{"formula": "amorphous Nb45Hf44Ta11 oxide", "xc": "r2SCAN with HSE06's shift", "remark": "a learned potential made the glass", "calculated Tauc bandgap E_g [eV]": 4.38, "n (λ = 633 nm)": 2.164}
{"formula": "Ge₀.₆₆Si₀.₁₉Nb₀.₁₅O₂.₀₈ glass", "xc": "r²SCAN", "remark": "a learned potential made the glass", "ε_s": 6.00}
{"formula": "silicon aluminum oxynitride glass (Si₀.₆₇Al₀.₃₃O₁.₂₂₃N₀.₄₀₈)", "xc": "r2SCAN+rVV10", "remark": "a learned potential made the glass", "dens. [g/cm³]": 2.769, "elastic modulus [GPa]": 139, "mean cation coordination number": 4.07, "mean bond length [Å]": 1.713, "formation energy [eV atom⁻¹]": -2.50}
{"formula": "Ge₀.₄Se₀.₃₉As₀.₂₁ glass", "xc": "r2SCAN with HSE06's shift", "remark": "a learned potential made the glass", "n (λ = 1550 nm)": 3.692}
{"formula": "Se₀.₆₃As₀.₂₂Ge₀.₁₅ glass", "xc": "r2SCAN+D3", "remark": "a learned potential made the glass", "formation energy [eV atom⁻¹]": -0.108}
{"formula": "Se₀.₄₆As₀.₄₁S₀.₁₃ glass", "xc": "r2SCAN with HSE06's shift", "remark": "a learned potential made the glass", "n (λ = 1550 nm)": 2.771}
{"formula": "amorphous Al49Hf36Y15 oxide", "xc": "r2SCAN+rVV10", "remark": "a learned potential made the glass", "dens. [g/cm³]": 6.057, "elastic modulus [GPa]": 139, "mean cation coordination number": 5.43, "mean bond length [Å]": 2.020, "formation energy [eV atom⁻¹]": -3.51}
{"formula": "amorphous Ta64Si28Hf8 oxide", "xc": "r2SCAN+rVV10", "remark": "a learned potential made the glass", "dens. [g/cm³]": 6.120, "elastic modulus [GPa]": 81.7, "mean cation coordination number": 5.14, "mean bond length [Å]": 1.887, "formation energy [eV atom⁻¹]": -3.05}
{"formula": "SiBNH glass (atomic ratio Si:B:N:H = 33:26:19:22, density 1.911 g/cm³)", "xc": "r2SCAN+rVV10", "remark": "a learned potential made the glass", "elastic modulus [GPa]": 84.9, "average atomic coordination": 3.83, "mean bond length [Å]": 1.916, "formation energy [eV atom⁻¹]": -0.246, "p [GPa]": -1.3}
{"formula": "Al₀.₈Mg₀.₂Ox glass", "xc": "r2SCAN with HSE06's shift", "remark": "a learned potential made the glass", "calculated Tauc bandgap E_g [eV]": 5.15, "n (λ = 633 nm)": 1.662}
{"formula": "amorphous B70Mg22Si8 oxide", "xc": "r2SCAN with HSE06's shift", "remark": "a learned potential made the glass", "calculated Tauc bandgap E_g [eV]": 7.03, "n (λ = 633 nm)": 1.532}
{"formula": "amorphous Si₀.₈₇Mg₀.₁₃O₁.₂N₀.₄₄", "xc": "r2SCAN with HSE06's shift", "remark": "a learned potential made the glass", "calculated Tauc bandgap E_g [eV]": 5.63, "n (λ = 633 nm)": 1.653}